Formula, Symmetry, System, Functional, Remark, Surface energy γ [J m⁻²]
tetragonal YNi₄Ge₂ (3 0 1), P4₂/mnm, no spin, DFT (r2SCAN), -, 1.69
monoclinic K₆Ti₂O₇ (1 0 0), P2₁/c, -, DFT (r2SCAN), -, 0.39
hexagonal Rh₂In₅ (20-21), P6₃/mmc, -, r2SCAN+rVV10, -, 1.06
Y3Cu2Ga, Cmcm, (010) surface, DFT (r2SCAN), -, 0.91
BaInO3, Pm-3m, (110) surface, DFT (r2SCAN), -, 0.80
calcium metaborate-I (1 0 2), -, -, DFT (r2SCAN), -, 0.59
Ga3O3N, R-3m, (02-21) surface, r2SCAN+rVV10, may be polar, 2.15
tetragonal TbFe₂Ge₂ (1 0 2), I4/mmm, -, DFT (r2SCAN), -, 1.45
orthorhombic La₃CSb (1 3 0), Cmcm, -, DFT (r2SCAN), -, 0.62
monoclinic Y₂FeGaO₆ (1 1 1), P2₁/c, -, r2SCAN+U, -, 1.36
hexagonal Ca₂Rh₁₂Sb₇ (21-31), P-6, -, DFT (r2SCAN), -, 1.33
tetragonal ZrMoAl₆ (1 1 1), P4/mmm, -, DFT (r2SCAN), -, 1.63